DFT results

Li4PCl (space group R-3m), -4.5% biaxial strain in the (0001) plane
functional: vdW-DF-cx
E_strained − E_unstrained: 20.59 meV atom⁻¹
half-trace of the in-plane stress tensor (compression negative): -4.237 GPa

LuLa4Sc3Si4 (space group C2/m), +1% uniaxial strain along [001], other dimensions held
functional: PET-OMAD-S (machine-learned potential)
E_strained − E_unstrained: 0.765 meV atom⁻¹
uniaxial stress (+ tensile, − compressive): 0.963 GPa

PbSrTi2O6 (space group Fm-3m), +2% uniaxial strain along [001]
functional: PET-MAD-S 1.6+D3(BJ) (machine-learned potential)
E_strained − E_unstrained: 3.705 meV atom⁻¹
uniaxial stress (+ tensile, − compressive): 4.840 GPa

CdZnSn2O6 (space group R3), -1.5% uniaxial strain along [11-20], other dimensions held
functional: DFT (PBEsol)
E_strained − E_unstrained: 2.960 meV atom⁻¹
uniaxial stress (+ tensile, − compressive): -4.292 GPa

praseodymium mononitride (space group Fm-3m), +1% biaxial strain in the (001) plane, other dimensions held
functional: SevenNet-0 (machine-learned potential)
E_strained − E_unstrained: 3.295 meV atom⁻¹
half-trace of the in-plane stress tensor (compression negative): 2.907 GPa

WMoN2 (space group P3m1), +2% biaxial strain in the (0001) plane
functional: r2SCAN meta-GGA
remark: doubtful
E_strained − E_unstrained: 18.03 meV atom⁻¹

Co3InPbS2 (space group R-3m), -4.5% biaxial strain in the (0001) plane, other dimensions held
functional: PET-OMat-S (machine-learned potential)
E_strained − E_unstrained: 49.40 meV atom⁻¹
half-trace of the in-plane stress tensor (compression negative): -12.47 GPa

PdTeSe (space group C2/m), +1.5% uniaxial strain along [010], other dimensions held
functional: PET-OMat-S (machine-learned potential)
E_strained − E_unstrained: 1.785 meV atom⁻¹
uniaxial stress (+ tensile, − compressive): 1.675 GPa